Simulation summary

Q: What does r2SCAN ΔSCF on r2SCAN+rVV10 geometries give for a surface N atom (bonded to 3 Si; 2.1 Å below the surface's top heavy atom; one of 11 alike) of amorphous Si3N4 with 4.3 F and 4.3 NH per nm² (remark: its lab check passed, but had no case like this; one small patch, and a learned potential made the glass; the surface is metastable, as it has a lower form)?
A: The N 1s core ionization energy (vacuum-level reference, calibrated using one measured peak) is 403.18 eV, the N 1s chemical shift referenced to the substrate's own N 1s line is 0.36 eV, the initial-state part of BE(N 1s) − BE(substrate N 1s) is 0.23 eV and the screening component of the substrate-referenced nitrogen 1s binding-energy shift is 0.13 eV.

Task: estimate the HSE06 ΔSCF on r2SCAN+rVV10 geometries result for an N atom (bonded to 3 C, and to Si of the surface) of intact adsorbed NMe3 on bare Si(100), with buckled dimers (p(2×2)) (coverage 0.85 per nm²).
Answer: N 1s binding energy (referenced to the vacuum level of the adsorbate-free surface, calibrated to one measured line) 406.41 eV

Task: estimate the PBEsol ΔSCF on r2SCAN+rVV10 geometries result for an N atom (in C9H22N3, which has no bond to the surface; bonded to H and 2 C; donating an H bond to O) of reacted N,N'-diisopropyl-N'',N''-dimethylguanidine (turned into C9H22N3 (with H from the slab, with no bond to the surface)) on (101) surface of α-cristobalite SiO₂ with a single-silanol density of 4.9 nm⁻² (coverage 0.61 per nm²) (remark: its lab check passed, but had no case like this; other products may be lower).
Answer: N 1s binding energy (referenced to the vacuum level of the adsorbate-free surface, calibrated to one measured line) 405.22 eV

Q: What does HSE06 ΔSCF on r2SCAN+rVV10 geometries give for an N atom (in C9H24HfN3; bonded to 2 C and Hf, and to In of the surface) of the adsorbed product of the step O-H* + Hf(NEtMe)4 → O-Hf(NEtMe)3* + HNEtMe on hydroxyl-terminated bixbyite In₂O₃(111) with 3.4 bridging OH groups per square nanometer (coverage 0.56 per nm²) (remark: its lab check passed, but had no case like this; the product may have lower forms)?
A: The N 1s binding energy (referenced to the vacuum level of the adsorbate-free surface, calibrated to one measured line) is 401.98 eV.

Task: estimate the r2SCAN ΔSCF on r2SCAN+rVV10 geometries result for a surface N atom (bonded to 3 H and Al; donating 2 H bonds to F, donating 2 H bonds to N; level with the adsorbate-free surface's top heavy atom) beside reacted hexafluorobutadiene (split into C4HF5 (with H from the slab, on N) and F (with no bond to the surface)) on AlN(0001) with NH₂ (θ = 3/4) and NH₃ (θ = 1/4) coadsorbed on separate top-layer Al atoms (coverage 1.00 per nm²) (remark: its lab check passed, but had no case like this; the slab has an unscreened polarization field; the slab's own field lowers the top's lines by roughly 0.55 eV against the substrate's; other products may be lower).
Answer: N 1s binding energy (referenced to the vacuum level of the adsorbate-free surface, calibrated to one measured line) 402.50 eV, N 1s chemical shift referenced to the substrate's own N 1s line 1.80 eV and initial-state part of BE(N 1s) − BE(substrate N 1s) 0.62 eV

Task: estimate the PBEsol ΔSCF on r2SCAN+rVV10 geometries result for an N atom (bonded to 2 H and C; N-C 1.47 Å) of gaseous ethylenediamine (isolated molecule).
Answer: N 1s core ionization energy (vacuum-level reference, calibrated using one measured peak) 405.02 eV and ΔEB(N 1s) relative to N bound to 3 H in NH₃(g) -0.50 eV

Q: What does PBEsol ΔSCF on r2SCAN+rVV10 geometries give for an N atom (in C8H24N4Ta; bonded to 2 C and Ta, and to Mo of the surface) of reacted Ta(NMe2)5 (split into C8H24N4Ta (on Mo and O) and C2H6N (on Mo)) on Mo(110), with half a layer of O in threefold hollows (2×1) (coverage 0.89 per nm²) (remark: its lab check passed, but had no case like this; other products may be lower)?
A: The nitrogen 1s electron binding energy below the Fermi level after calibration against a single experimental peak is 398.85 eV.

Q: What does PBEsol ΔSCF on r2SCAN+rVV10 geometries give for an N atom (bonded to 3 H, and to Ru of the surface) of intact adsorbed NH3 on (0001) face of ruthenium with 25% of its hcp hollows filled by oxygen in a 2×2 superstructure (coverage 0.99 per nm²)?
A: The nitrogen 1s electron binding energy below the Fermi level after calibration against a single experimental peak is 400.06 eV.

Q: What does r2SCAN ΔSCF on r2SCAN+rVV10 geometries give for an N atom (bonded to 3 H, and to Hf of the surface) of intact adsorbed NH3 on amorphous HfO₂ with 6.7 OH groups/nm² (coverage 0.84 per nm²) (remark: its lab check passed, but had no case like this; one small patch, and a learned potential made the glass)?
A: The N 1s binding energy (referenced to the vacuum level of the adsorbate-free surface, calibrated to one measured line) is 405.18 eV.

Task: estimate the r2SCAN ΔSCF on r2SCAN+rVV10 geometries result for an N atom (in C8H23N4Ti; bonded to 2 C and Ti) of reacted Ti(NMe2)4 (split into C8H23N4Ti (on W) and H (on W)) on bare W(110) surface (coverage 0.88 per nm²) (remark: its lab check passed, but had no case like this; other products may be lower; the hole is probably overscreened in this small cell; a charge-transfer final state, so the main line may lie higher).
Answer: nitrogen 1s electron binding energy below the Fermi level after calibration against a single experimental peak 398.23 eV

Task: estimate the LAK ΔSCF on r2SCAN geometries result for an N atom (bonded to 4 Ti at 1.98 to 2.07 Å; 2.2 Å from the defect's centre; in the electrode's outer plane) at a Ti vacancy (in the electrode's outer plane) in a stack of sandwich of non-crystalline HfO₂ between TiN(001) slabs (oxygen content raised by 5.2 atoms per nm²) (remark: atoms' shifts narrowly missed their lab check; one small model of the interface; the stack has a lower, rebuilt form; atoms move off their sites).
Answer: N 1s CEBE (zero at EF, scale calibrated to one measured line) 395.80 eV and N 1s CLS vs. the average BE in the defect-free electrode interior -1.44 eV

Task: estimate the PBEsol ΔSCF on r2SCAN+rVV10 geometries result for an N atom (bonded to 2 C and Zr) of intact adsorbed Zr(NMe2)4 on clean TiN(100) slab (coverage 0.86 per nm²) (remark: its lab check passed, but had no case like this; the hole is probably overscreened in this small cell; a charge-transfer final state, so the main line may lie higher).
Answer: nitrogen 1s electron binding energy below the Fermi level after calibration against a single experimental peak 398.73 eV and N 1s chemical shift referenced to the substrate's own N 1s line 1.30 eV